First-principles data

1. Ru3AuAlB7 (Pm): GGA-PBE electronic density of states near the Fermi level (within about 0.4 eV) 0.274 states/eV per atom
2. Al8NiTiPt2Co4 (Imm2, No. 44), +1% isotropic strain within the (001) plane: optB88-vdW electronic density of states near the Fermi level (within about 0.4 eV) 0.543 states/eV per atom